Simulation summary

Formula & Functional & Shortest interfacial Zr–Al bond, adsorbate Zr to surface Al [angstrom] & Shortest adsorbate-surface Zr-Zr bond length [angstrom] & Shortest interfacial C–Al bond, adsorbate C to surface Al [angstrom] & Shortest interfacial I–Al bond, adsorbate I to surface Al [angstrom] & r(Zr–C) within the adsorbate [angstrom] & d(C–C) in the adsorbate [angstrom] \\
\hline
adsorbed Zr(C₂H₄)I₃ on the Al-terminated ZrAl₃(110) slab in the D0₂₃ structure & rev-vdW-DF2 & 2.86 & 3.04 & 2.04 & 2.77 & 2.54 & 1.54 \\